Simulation summary

Formula  Symmetry  System  Theory  Remark  Result
tetragonal HfNiGe2  P4/nmm  -  DFT-r2SCAN  -  lattice parameter a 3.793 Å; unit cell dimension c 8.777 Å
Fe11Co  P-6m2  Ga substituting for Fe (site 1 of 6), 9.09% Ga  optB86b-vdW  -  density of states N(E) averaged over approximately E_F ± 0.4 eV 1.342 states/eV per atom; DOS spin polarization near E_F 2.18 %; highest spin moment of any atom 0.825 μB
PbSnO3  C2/m  (110) surface, 12.7 Å film  DFT-HSE06  -  conduction band minimum below the vacuum level 2.9 eV
delta-Pd2Al3  P-3m1  Pd-site Ag (Ag_Pd), site fraction 1/18  r²SCAN+rVV10  -  density of states N(E) averaged over approximately E_F ± 0.4 eV 0.218 states/eV per atom
Ge2SnF8  -  neutral F vacancy (site 1 of 3) in a sheet, 33-atom cell, from the pure elements  DFT-r2SCAN  -  defect formation energy 4.3 eV
cubic FrK2As  Fm-3m  (110)-oriented surface, 5.9 Å thick layer  HISS  -  conduction band minimum below the vacuum level 1.6 eV
trigonal Ti3Mn8Al  P3m1  Ti-site vanadium (next to 3 Al, 12 Mn and 1 Ti), site fraction 1/9  DFT-r2SCAN  -  density of states N(E) averaged over approximately E_F ± 0.4 eV 1.069 states/eV per atom
hexagonal AsSeCl  P63mc  -  DFT (LDA)  -  elastic tensor component C13 15.89 GPa; elastic tensor component C33 38.45 GPa; elastic tensor component C44 12.71 GPa; ν_VRH 0.257
Ga3PAs2  C2221  (110) surface, 5.3 Å film  HISS+SOC  doubtful: the cells may differ in a second way, such as a distortion that only some of them made, so their differences needn't come from the stated change  calculated lowest direct bandgap 2.175 eV
tetragonal Cu2ZnI4  I-42m  neutral I-on-Cu antisite (I_Cu), 35-atom supercell, referenced to the pure elements  MACE-MPA-0 (machine-learned potential)  -  defect formation energy 1.0 eV
tetragonal K4AgCl5  I4  (110)-oriented surface, 13.5 Å thick layer  PBEsol+D3(BJ)  -  valence band maximum below the vacuum level 4.2 eV
monoclinic Al5P2As2Sb  Cm  -  SCAN  -  harmonic average of the effective mass of holes over crystal directions 0.357 m_0